* hexagonal Co in P63/mmc, brittle cleavage parallel to the (10-11) crystallographic plane, cleaved between atomic layers spaced 1.56 Å apart: PBEsol max. atomic magnetic moment (rigid opening displacement δ = 1.05 Å) 1.83 μB, max. atomic magnetic moment (rigid opening displacement δ = 1.4 Å) 1.84 μB, max. atomic magnetic moment (rigid opening displacement δ = 1.9 Å) 1.84 μB, max. atomic magnetic moment (rigid opening displacement δ = 2.6 Å) 1.83 μB, max. atomic magnetic moment (rigid opening displacement δ = 3.6 Å) 1.83 μB, largest site magnetic moment with the two halves moved rigidly far apart 1.82 μB